We ran r2SCAN on Ag4Au3Ga intermetallic (Immm, orthorhombic) and found that its ω_p is 7.62 eV, its square root of the mean-square Fermi velocity is 11.7 ×10⁵ m/s, its electrical resistivity times electron MFP is 10.1 ×10⁻¹⁶ Ω m², its minimum plasma frequency is 7.12 eV, its largest intraband plasma frequency is 8.09 eV and its ρ_0λ along the best axis is 9.03 ×10⁻¹⁶ Ω m².
We ran r2SCAN+U on calcium cobalt tin oxide (CaCoSnO4) (Imma, orthorhombic) and found that its Ca-site V_zz is -1.04 ×10²¹ V/m², its EFG asymmetry parameter η at the Ca site is 0.25, its magnitude of e²qQ/h at the Ca site is 1.02 MHz, its position of the highest-frequency peak in the calcium NQR spectrum is 0.218 MHz, its Co-site V_zz is -10.3 ×10²¹ V/m² and its EFG asymmetry parameter η at the Co site is 0.41.
We ran r2SCAN+U+rVV10 on Na2Co(H2P2O7)2·4H2O (P2_1/m, monoclinic) and found that its cell volume per atom is 10.1 A^3/atom.
When Pd2SnSb (P-6m2) is calculated with r2SCAN, the small-sphere absorption in water over the 400–700 nm range is 20 μm²/μm³ and the small-sphere absorption in water over the 700–1350 nm range is 5.1 μm²/μm³.
When Rb3La2PuSe6 (C2/m) is calculated with r2SCAN+rVV10, the magnitude of m_s(Pu) with SOC is 4.67 Bohr magnetons and the total spin moment (SOC included) is 4.86 μB per formula unit.
When TiCoRhAl (F-43m) is calculated with r2SCAN, the logarithmic derivative of the magnetic moment with respect to volume is 1.35 and the modulus of hydrostatic compression is 191 GPa.
When Mg8PdIn2 (Immm) is calculated with r2SCAN, the CIELAB lightness is 90, the CIELAB a* is 0.00, the b* is -1 and the CIELAB chroma C* is 1.
We ran r2SCAN on AcPtSn2 (Cmcm) and found that its density of states at the Fermi energy including spin-orbit interaction is 0.38 per eV per atom.
We ran r2SCAN on Rb3Ca2PaO6 (C2/m) and found that its average electron effective mass is 13.00 m0.
When ScZrAl2 intermetallic (Amm2, orthorhombic) is calculated with r2SCAN, the d_NN(Al–Al) is 2.66 Å, the nearest-neighbour Sc–Al distance is 2.91 Å and the nearest-neighbour Zr–Al distance is 2.91 Å.
We ran r2SCAN on CaAgIn3 intermetallic (I4mm, tetragonal) and found that its Ca 3d PDOS at E_F (states/eV/Ca atom) is 0.23, its Ag 4d PDOS at E_F (states/eV/Ag atom) is 0.037, its In 5s PDOS at E_F (states/eV/In atom) is 0.040 and its In 5p PDOS at E_F (states/eV/In atom) is 0.31.
We ran r2SCAN on Na3AgIn2 intermetallic (Fd-3m, cubic) and found that its ω_p is 2.50 eV, its square root of the mean-square Fermi velocity is 3.82 ×10⁵ m/s and its electrical resistivity times electron MFP is 33.7 ×10⁻¹⁶ Ω m².
We ran r2SCAN+rVV10 on Cs2RbGe2Cl7 (C2/m, monoclinic) and found that its average electron effective mass is 0.47 m0.
We ran r2SCAN on AgGaAl14 intermetallic (Amm2, orthorhombic) and found that its reflectance at 450 nm is 91 %, its reflectance at 550 nm is 90 %, its reflectance at 633 nm is 90 % and its reflectance at 650 nm is 90 %.
When ScZr2Al (Cmcm) is calculated with r2SCAN, the small-sphere absorption in water over the 400–700 nm range is 14 μm²/μm³ and the small-sphere absorption in water over the 700–1350 nm range is 4.9 μm²/μm³.
When lanthanum magnesium antimonide (La6Mg5Sb) (Cmmm, orthorhombic) is calculated with r2SCAN, the average volume of lanthanum atoms by Bader partitioning is 31.0 Å³, the average volume of magnesium atoms by Bader partitioning is 29.1 Å³ and the average volume of antimony atoms by Bader partitioning is 43.2 Å³.